one Sb atom on free-standing monolayer 1H-MoS2 with a 21.8° tilt boundary of pentagons and heptagons, with S-S bonds, where it lands
functional: r²SCAN+rVV10
Bader charge of Sb: 0.55 e
local magnetic moment on the Sb atom from Hirshfeld partitioning: 1.65 Bohr magnetons
net spin magnetization: 1 Bohr magnetons
nearest-neighbor Sb–S distance: 2.44 Å